Simulation summary

- γ-TiAl(110) slab with one Ta-for-Al substitution in the top atomic layer of its Al-terminated surface, indexed on the four-atom unit cell: RPBE on rescaled rev-vdW-DF2 geometries (remark: the same calculation in rev-vdW-DF2 missed its lab check on pure metals) Ta_Al defect formation energy with chemical potentials from solid Ta and solid Al 1.62 eV, impurity segregation energy, E(this site) − E(same site type 5.5 Å deep) 0.61 eV
- antipolar orthorhombic (Pbca) Hf0.5Zr0.5O2 with Gd on 6.25% of the cation sites, Sc on 6.25% of the cation sites and compensating vacancies on 3.12% of the O sites, stress-free, one quasi-random Hf14Zr14Gd2Sc2O62 cell: r²SCAN+rVV10 V per cation 33.72 Å3
- bond scission of adsorbed CHCCHCCCH that gives CHCCCHCC* and H* on ruthenium (10-11): r²SCAN+rVV10//rev-vdW-DF2 (remark: the same calculation in rev-vdW-DF2 missed its lab check) E<sub>TS</sub> − E<sub>IS</sub>, with the adsorbed reactant as initial state 0.74 eV
- 2L BN (parallel, Ab/Bc), under +4% biaxial strain, stacking listed bottom to top, anions in uppercase: optB86b-vdW (remark: not checked against measurements; sensitive to the choice of valence shells) perpendicular distance between facing atomic planes of neighbouring layers 3.265 angstrom
- gas-phase dissociative ionization e⁻ + MoO2(OiPr) → MoO(OiPr) + O⁺ + 2 e⁻: r²SCAN-D4//ωB97X-D3(BJ) (remark: not checked against measurements) thermochemical threshold at 0 K 20.27 eV
- Si<sub>3</sub>N<sub>4</sub> (amorphous, 4.3 NH<sub>2</sub> + 4.3 NH per nm²), Cl atom (bonded to Cl, and to N of the surface) of intact adsorbed Cl2, adsorbate coverage of 0.86 per nm²: HSE06 ΔSCF on r²SCAN+rVV10 geometries (remark: its lab check passed, but had no case like this; one small patch, and a learned potential made the glass; the surface is metastable, as it has a lower form; less sure, as electrons probably drifted into a level that the hole pulls down) BE(Cl 2p3/2) relative to E<sub>vac</sub> of the surface prior to adsorption (single-line experimental calibration) 203.88 eV
- amorphous WO3 with 4.1 OH per nm² (a model of tungsten's native oxide), reaction O-H* + Ru(EtCp)2 → O-Ru(EtCp)* + EtCpH (Ru(EtCp)2 = bis(ethylcyclopentadienyl)ruthenium) at a full inhibitor layer of (dimethylamino)trimethylsilane (bound by SiMe3(NMe2) + H* → SiC3H9* + C2H7N; 2.7 per nm²), 1.46 nm² cell: optB88-vdW//r²SCAN+rVV10 (remark: not checked against measurements; a higher saddle may lie on the way; an unconfirmed saddle; one patch of a glass that a learned potential made) transition-state energy referenced to the reactants at infinite separation 2.44 eV, activation energy from the adsorbed state 3.32 eV, shift of the transition-state energy by the inhibitor, inhibited less uninhibited surface, each at its best site 2.83 eV
- a-SiO<sub>2</sub> with an OH site density of 4.1 sites/nm², TiCl4 adsorbed on a full inhibitor layer of bis(dimethylamino)dimethylsilane (bound by SiMe2(NMe2)2 + H* → SiC4H12N* + C2H7N; 2.1 per nm²), less one molecule per cell,, in-plane cell area 1.45 nm², pressure of the gas 10 Pa: transition-state theory on optB88-vdW//r²SCAN+rVV10 (remark: not checked against measurements; one patch of a glass that a learned potential made; the reference layer relaxed to a lower form; the slab has a lower form; with estimated vibrations) base-10 logarithm of the equilibrium fractional coverage of the intact adsorbate at 250 °C, without reactions -7.8
- clean (001) surface of C54-type TiSi<sub>2</sub>, tricarbonyl(trimethylenemethane)ruthenium adsorbed on a full inhibitor layer of aniline (bound by aniline → C6H6N* + H*; 4.5 per nm²), less one molecule per cell,, surface cell area 1.57 nm²: transition-state theory on r²SCAN+rVV10 (remark: not checked against measurements; the slab has a lower form; with estimated vibrations) Arrhenius E<sub>des</sub> for intact molecular desorption at 250 °C 0.52 eV, log10 of the desorption prefactor of the molecularly adsorbed species in s⁻¹ at 250 °C 17.6, lg(k<sub>des</sub>/s⁻¹), molecular desorption, T = 150 °C 11.3, lg(k<sub>des</sub>/s⁻¹), molecular desorption, T = 250 °C 12.5
- anatase polymorph of TiO<sub>2</sub> with 1 O-site vacancy and substitution of 1 Ti by Ca per 12 formula units, most stable configuration found, fully relaxed cell, monoclinic Cm, parent anatase axes with a ≤ b, monodomain, constant strain, T = 0 K: DFT (LDA) (remark: the same calculation in r2SCAN+rVV10 missed its lab check) avg. static dielectric constant κ 33.8, zero-frequency relative permittivity along a 34.4, total (electronic + ionic) dielectric constant along b 44.4, static ε<sub>r</sub> along c 22.6
- bare (110)-oriented molybdenum surface, Hf atom (in C6H18HfN3; bonded to 3 N, and to 2 Mo of the surface) of the adsorbed product of the step Hf(NMe2)4 → Hf(NMe2)3* + NMe2*, adsorbate coverage of 0.89 per nm²: r²SCAN ΔSCF on r²SCAN+rVV10 geometries (remark: its lab check passed, but had no case like this; its calibration, in a metal, may not carry over; the product may have lower forms; less sure for a transition metal in a compound) Hf 4f7/2 core-level binding energy relative to E<sub>F</sub> (calibrated against one experimental peak) 14.92 eV
- otherwise bare Si(001)-2×1 with one C atom in the nearest like top site that isn't bonded to the site, reaction SiH3* → SiH2* + H* (decomposition of an adsorbed fragment; the group's H moves to a surface Si atom that is three or more bonds from its site, and its Si atom bonds to a surface Si atom that is bonded to its site) at the two atoms of one dimer (Si-SiH3 and Si-H), 2.36 nm² supercell: rev-vdW-DF2//r²SCAN+rVV10 (remark: r2SCAN+rVV10 missed its lab check on barriers; a bare dimer is flat rather than buckled in some state; a lower path may exist; a spin crossing wasn't calculated; a structure isn't fully relaxed; its electronic state is in doubt) forward activation energy 1.08 eV